Computed values

| compound | space group | case | method | average volume per atom [A^3/atom] |
|---|---|---|---|---|
| Mg2SeTe | R-3m | +0.5% uniaxial strain along [1-100] | LAK | 24 |
| LiCuSc2S4 | I-42m | - | r2SCAN | 22 |